First-principles data

We ran PET-OMat-S (machine-learned potential) on GaAlPSb in P3m1 and found that its lowest ω_opt(Γ) (< 0 if imaginary) is 62.42 cm-1.